First-principles data

Crystal & Symmetry & System & Method & Result \\
\hline
orthorhombic BiGe₄Te₅(011) surface & Immm, orthorhombic & terminated by a half-occupied layer of Te over Ge, Te and Ge & r2SCAN+rVV10 & WF 4.5 eV \\
monoclinic Ag₃PdF₇(110) surface & Cm, monoclinic & terminated by Ag over F and, on the other side, terminated by F over Ag, F and F & r2SCAN meta-GGA & average surface formation energy 0.36 J m⁻²; occupied surface-state energy relative to the VBM 0.25 eV; average isotropic surface stress (positive = tensile) -0.1 N/m \\